Sc3SnS6 (R-3), at 300 K | r²SCAN | frequency below which heat is carried in 100 nm grains (50%) 54 cm-1 | frequency below which heat is carried in 100 nm grains (90%) 185 cm-1
HfTi2O (Cmmm) | PBEsol+SOC | resistivity at 300 K 23.0 μΩ cm
monoclinic C6TaTi5 (C2/m) | r²SCAN | rms displacement at 298 K (C, a) 0.056 Å | rms displacement at 298 K (C, b) 0.056 Å | rms displacement at 298 K (C, c) 0.056 Å
orthorhombic As6Sn2Sr5 (Pbam) | r2SCAN+rVV10 | isochoric specific heat at 298 K 0.278 J/(g K)